Calculations on Na2Si2O5 (P4/mmm) with SevenNet-l3i5 (machine-learned potential) yield a formation energy of -2.23 eV/atom. As measured, Na2Si2O5 (phase not stated) has a formation enthalpy of -2470.1 kJ/mol, or -2.8445 eV/atom (298.15 K, solution calorimetry).